Computed values

## cubic Ca$_3$Co$_4$Ge$_4$ [I$\bar{4}$3m, No. 217]
DFT (r2SCAN) results
mean Bader charge (Ca): 1.36 e
mean Bader charge (Co): -0.32 e
mean Bader charge (Ge): -0.70 e